Simulation summary

According to a collision-limit estimate on ωB97M-V//PBE0-D3(BJ), the gas-phase reaction HfCl3(SH) → HfCl3 + SH (remark: not checked against measurements) has an upper limit of log10 k∞ (k∞ in s⁻¹) at 200 °C of -25.6, an upper limit of log10 k∞ (k∞ in s⁻¹) at 300 °C of -18.2 and an upper limit of log10 k∞ (k∞ in s⁻¹) at 400 °C of -13.0.
According to a collision-limit estimate on ωB97M-V//PBE0-D3(BJ), the gas-phase reaction AlCl2(NH2) → AlCl2 + NH2 (remark: not checked against measurements) has an upper limit of log10 k∞ (k∞ in s⁻¹) at 200 °C of -31.7, an upper limit of log10 k∞ (k∞ in s⁻¹) at 300 °C of -23.0 and an upper limit of log10 k∞ (k∞ in s⁻¹) at 400 °C of -17.0.
At the a collision-limit estimate on ωB97M(2)//PBE0-D3(BJ) level, the gas-phase reaction AlCl2(OCH2CF3) → AlCl2 + OCH2CF3 (remark: not checked against measurements) shows an upper limit of log10 k∞ (k∞ in s⁻¹) at 200 °C of -34.2, an upper limit of log10 k∞ (k∞ in s⁻¹) at 300 °C of -24.8 and an upper limit of log10 k∞ (k∞ in s⁻¹) at 400 °C of -18.1.
At the a collision-limit estimate on r2SCAN-D4//PBE0-D3(BJ) level, the gas-phase reaction BMe2(NHiPr) → BMe2 + NHiPr (remark: not checked against measurements) shows an upper limit of log10 k∞ (k∞ in s⁻¹) at 200 °C of -35.9, an upper limit of log10 k∞ (k∞ in s⁻¹) at 300 °C of -26.0 and an upper limit of log10 k∞ (k∞ in s⁻¹) at 400 °C of -19.0.
At the a collision-limit estimate on CCSD(T)//PBE0-D3(BJ) level, the gas-phase reaction FeCp(SiH3)(CO)2 → FeCp(SiH3)(CO) + CO (remark: not checked against measurements; a ground state's spin is unsure; a large T1 diagnostic) shows an upper limit of log10 k∞ (k∞ in s⁻¹) at 200 °C of -4.5, an upper limit of log10 k∞ (k∞ in s⁻¹) at 300 °C of -0.3 and an upper limit of log10 k∞ (k∞ in s⁻¹) at 400 °C of 2.6.
According to a collision-limit estimate on CCSD(T)//PBE0-D3(BJ), the gas-phase reaction W(CO)5(CNMe) → W(CO)5 + CNMe (CNMe: methyl isocyanide) (remark: not checked against measurements) has an upper limit of log10 k∞ (k∞ in s⁻¹) at 200 °C of -4.5, an upper limit of log10 k∞ (k∞ in s⁻¹) at 300 °C of -0.5 and an upper limit of log10 k∞ (k∞ in s⁻¹) at 400 °C of 2.3.
According to a collision-limit estimate on PBE0-D3(BJ), the gas-phase reaction Mo(C2H4)(CO)5 → Mo(C2H4)(CO)4 + CO (remark: not checked against measurements) has an upper limit of log10 k∞ (k∞ in s⁻¹) at 200 °C of 2.0, an upper limit of log10 k∞ (k∞ in s⁻¹) at 300 °C of 4.8 and an upper limit of log10 k∞ (k∞ in s⁻¹) at 400 °C of 6.8.
According to a collision-limit estimate on ωB97M-V//PBE0-D3(BJ), the gas-phase reaction SiPhCl3 → SiCl3 + Ph (remark: not checked against measurements) has an upper limit of log10 k∞ (k∞ in s⁻¹) at 200 °C of -28.7, an upper limit of log10 k∞ (k∞ in s⁻¹) at 300 °C of -20.3 and an upper limit of log10 k∞ (k∞ in s⁻¹) at 400 °C of -14.4.
According to a collision-limit estimate on CCSD(T)//PBE0-D3(BJ), the gas-phase reaction [InMe2(OAc)]2 → 2 InMe2(OAc) (remark: not checked against measurements) has an upper limit of log10 k∞ (k∞ in s⁻¹) at 200 °C of 10.3 and an upper limit of log10 k∞ (k∞ in s⁻¹) at 300 °C of 12.1.
According to a collision-limit estimate on ωB97M(2)//PBE0-D3(BJ), the gas-phase reaction ZrEt(OMe)3 → ZrEt(OMe)2 + OMe (remark: not checked against measurements) has an upper limit of log10 k∞ (k∞ in s⁻¹) at 200 °C of -35.7, an upper limit of log10 k∞ (k∞ in s⁻¹) at 300 °C of -26.1 and an upper limit of log10 k∞ (k∞ in s⁻¹) at 400 °C of -19.4.
At the a collision-limit estimate on ωB97M-V//PBE0-D3(BJ) level, the gas-phase reaction InMe2(Me-amd) → InMe(Me-amd) + Me (Me-amd: N,N'-dimethylacetamidinato) (remark: not checked against measurements) shows an upper limit of log10 k∞ (k∞ in s⁻¹) at 200 °C of -12.2, an upper limit of log10 k∞ (k∞ in s⁻¹) at 300 °C of -6.8 and an upper limit of log10 k∞ (k∞ in s⁻¹) at 400 °C of -3.0.
According to a collision-limit estimate on r2SCAN-D4//PBE0-D3(BJ), the gas-phase reaction Mo(NtBu)2(OH)2 → Mo(NtBu)2(OH) + OH (remark: not checked against measurements) has an upper limit of log10 k∞ (k∞ in s⁻¹) at 200 °C of -28.6, an upper limit of log10 k∞ (k∞ in s⁻¹) at 300 °C of -20.3 and an upper limit of log10 k∞ (k∞ in s⁻¹) at 400 °C of -14.5.
At the a collision-limit estimate on CCSD(T)//PBE0-D3(BJ) level, the gas-phase reaction SnCl2(OiPr)2 → SnCl(OiPr)2 + Cl (remark: not checked against measurements) shows an upper limit of log10 k∞ (k∞ in s⁻¹) at 200 °C of -21.9, an upper limit of log10 k∞ (k∞ in s⁻¹) at 300 °C of -15.0 and an upper limit of log10 k∞ (k∞ in s⁻¹) at 400 °C of -10.1.
According to a collision-limit estimate on CCSD(T)//PBE0-D3(BJ), the gas-phase reaction CuCp(py) → CuCp + pyridine (py: pyridine) (remark: not checked against measurements) has an upper limit of log10 k∞ (k∞ in s⁻¹) at 200 °C of -2.8, an upper limit of log10 k∞ (k∞ in s⁻¹) at 300 °C of 0.7 and an upper limit of log10 k∞ (k∞ in s⁻¹) at 400 °C of 3.1.
According to a collision-limit estimate on ωB97M(2)//PBE0-D3(BJ), the gas-phase reaction InMe(OMe)2 → InMe(OMe) + OMe (remark: not checked against measurements) has an upper limit of log10 k∞ (k∞ in s⁻¹) at 200 °C of -15.0, an upper limit of log10 k∞ (k∞ in s⁻¹) at 300 °C of -9.1 and an upper limit of log10 k∞ (k∞ in s⁻¹) at 400 °C of -5.0.
According to a collision-limit estimate on r2SCAN-D4//PBE0-D3(BJ), the gas-phase reaction ZrCl3(NC4H8) → ZrCl3 + NC4H8 (NC4H8: pyrrolidino) (remark: not checked against measurements) has an upper limit of log10 k∞ (k∞ in s⁻¹) at 200 °C of -20.0, an upper limit of log10 k∞ (k∞ in s⁻¹) at 300 °C of -13.2 and an upper limit of log10 k∞ (k∞ in s⁻¹) at 400 °C of -8.4.
At the a collision-limit estimate on r2SCAN-D4//PBE0-D3(BJ) level, the gas-phase reaction CoCp(vtms)(CO) → CoCp(CO) + SiMe3(vinyl) (vtms: vinyltrimethylsilane) (remark: not checked against measurements) shows an upper limit of log10 k∞ (k∞ in s⁻¹) at 200 °C of 5.2, an upper limit of log10 k∞ (k∞ in s⁻¹) at 300 °C of 8.0 and an upper limit of log10 k∞ (k∞ in s⁻¹) at 400 °C of 9.9.
At the a collision-limit estimate on ωB97M-V//PBE0-D3(BJ) level, the gas-phase reaction Ca(iPr-amd)2 → Ca(iPr-amd) + iPr-amd (iPr-amd: N,N'-diisopropylacetamidinato) (remark: not checked against measurements) shows an upper limit of log10 k∞ (k∞ in s⁻¹) at 200 °C of -27.8, an upper limit of log10 k∞ (k∞ in s⁻¹) at 300 °C of -19.3 and an upper limit of log10 k∞ (k∞ in s⁻¹) at 400 °C of -13.4.
At the a collision-limit estimate on ωB97M(2)//PBE0-D3(BJ) level, the gas-phase reaction Sc(hmds)3 → Sc(hmds)2 + hmds (hmds: bis(trimethylsilyl)amido) (remark: not checked against measurements) shows an upper limit of log10 k∞ (k∞ in s⁻¹) at 200 °C of -30.6, an upper limit of log10 k∞ (k∞ in s⁻¹) at 300 °C of -21.3 and an upper limit of log10 k∞ (k∞ in s⁻¹) at 400 °C of -14.8.
According to a collision-limit estimate on PBE0-D3(BJ), the gas-phase reaction Rh(allyl)(CO)3 → Rh(allyl)(CO)2 + CO (remark: not checked against measurements) has an upper limit of log10 k∞ (k∞ in s⁻¹) at 200 °C of 12.2.
At the a collision-limit estimate on ωB97M-V//PBE0-D3(BJ) level, the gas-phase reaction ZnMeEt → ZnMe + Et (remark: not checked against measurements) shows an upper limit of log10 k∞ (k∞ in s⁻¹) at 200 °C of -12.6, an upper limit of log10 k∞ (k∞ in s⁻¹) at 300 °C of -7.2 and an upper limit of log10 k∞ (k∞ in s⁻¹) at 400 °C of -3.3.
At the a collision-limit estimate on CCSD(T)//PBE0-D3(BJ) level, the gas-phase reaction ZrH → Zr + H (remark: not checked against measurements; spin-orbit coupling is treated only roughly; a ground state's spin is unsure) shows an upper limit of log10 k∞ (k∞ in s⁻¹) at 200 °C of -10.8, an upper limit of log10 k∞ (k∞ in s⁻¹) at 300 °C of -6.3 and an upper limit of log10 k∞ (k∞ in s⁻¹) at 400 °C of -3.2.
According to a collision-limit estimate on CCSD(T)//PBE0-D3(BJ), the gas-phase reaction AsH2(CF3) → AsH2 + CF3 (remark: not checked against measurements) has an upper limit of log10 k∞ (k∞ in s⁻¹) at 200 °C of -11.0, an upper limit of log10 k∞ (k∞ in s⁻¹) at 300 °C of -5.9 and an upper limit of log10 k∞ (k∞ in s⁻¹) at 400 °C of -2.4.
According to a collision-limit estimate on CCSD(T)//PBE0-D3(BJ), the gas-phase reaction YFCl2 → YCl2 + F (remark: not checked against measurements) has an upper limit of log10 k∞ (k∞ in s⁻¹) at 200 °C of -55.8, an upper limit of log10 k∞ (k∞ in s⁻¹) at 300 °C of -43.1 and an upper limit of log10 k∞ (k∞ in s⁻¹) at 400 °C of -34.2.